First-principles data

silver mercury nickel fluoride AgHgNiF6 in C2/c, no. 15 by r2SCAN+U -> EFG asymmetry (Ag) 0.26, Vzz(Hg) -27.9 ×10²¹ V/m², EFG asymmetry (Hg) 0.63, magnitude of the Hg quadrupole coupling constant 261 MHz, max. NQR freq. (Hg) 139 MHz